Calculated properties

SevenNet-0 (machine-learned potential) run on Li2TaNbP2F2 [P-6m2] (remark: without LO-TO splitting) finished: highest optical phonon frequency at Γ = 501 cm^-1
PBEsol run on Nb3WNi4Si4 [Pm], (001) plane strained biaxially by -1.6% finished: V/N = 12.8 Å³ per atom
PBEsol run on rock-salt lanthanum arsenide [Fm-3m] finished: polycrystalline longitudinal sound velocity = 4.533 km s⁻¹, S-wave velocity of the polycrystalline material = 2.607 km s⁻¹, Debye temperature (elastic) = 282.1 K
TPSS run on CaPbTe2 [P4/mmm], +0.8% biaxial strain in the (001) plane (remark: doubtful) finished: m_h* (harmonic average over directions) = 0.188 mₑ
PET-OMAD-S (machine-learned potential) run on Hf2Zr3TiN6 [P3m1] finished: elastic stiffness constant C44 = 186.7 GPa, VRH Poisson's ratio = 0.262, polycrystalline longitudinal sound velocity = 6.829 km s⁻¹, S-wave velocity of the polycrystalline material = 3.880 km s⁻¹, Debye temperature (elastic) = 573.2 K
PET-MAD-S 1.6 (machine-learned potential) run on Mo3WS8, sheet, +0.8% biaxial strain in its plane finished: elastic strain energy = 2.184 meV per atom, mean in-plane 2D stress (positive = tensile) = 1.447 N/m
r²SCAN run on WMo2 [P-3m1], +0.5% biaxial strain in the (0001) plane (remark: without LO-TO splitting) finished: highest optical phonon frequency at Γ = 238 cm^-1
PBEsol run on Ba2YBiO6 [P4/mmm] (remark: doubtful) finished: CBM effective mass = 0.35 mₑ
EAM (force field) run on PtPd2 [P-3m1] finished: V/N = 14.7 Å³ per atom
LDA run on Sn8SSe4Te3 [Pm], using the Ge8SSe4Te3 cell parameters finished: density of states N(E) averaged over approximately E_F ± 0.4 eV = 0.138 states/eV per atom
rVV10 run on boron phosphide [P6_3/mmc] finished: B_0 = 70 GPa; vs expt.: BP (F-43m): bulk modulus 173 GPa
PBE run on B1 silver chloride, shear strain of +4.5% between the [001] and [110] directions (remark: doubtful) finished: m_h* (harmonic average over directions) = 0.728 mₑ